Computed values

## rhombohedral C9 Cr2 P4 Si9 in R3m
HSE06 hybrid DFT results
calculated smallest direct gap: 1.06 eV

## orthorhombic Ge1 Zn1 Zr1 in Pnma
r2SCAN meta-GGA results
calculated density: 7.43 g/cm^3
formation energy with respect to competing phases: 24 meV/atom
E_coh: 4.26 eV/atom
DOS(EF): 0.13 per eV per atom